Computed values

Cl substitution for Ti at the (101) TB of C54 TiSi₂, substituting on the most compressed Ti site, one solute atom per 0.80 nm², with a the shortest axis and c the longest; r2SCAN (remark: not checked against measurements; the solute relaxes over 1 Å off that site); segregation energy from substitutional solution in the TiSi₂ bulk (negative when the solute is bound) 0.25 eV